DFT results

r2SCAN+U+rVV10 run on CrF₂I₂ [Cmmm] finished: sizes of spin moments (with spin-orbit coupling, Cr) = 2.56 μB
r2SCAN+rVV10 run on Sr2InO3Br [P4/nmm] finished: mean Bader charge (Sr) = 1.59 e, mean Bader charge (In) = 1.87 e, mean Bader charge (O) = -1.42 e, mean Bader charge (Br) = -0.79 e